Simulation summary

r²SCAN gives Ge4NiPd3Y2 [P-4m2, #115] a shear modulus of elasticity of 26.1 GPa, an E of 73.2 GPa, a negative ratio of transverse to axial strain of 0.40, a D_calc of 7.90 g/cm³, a bulk modulus of 123 GPa and an AU of 1.4.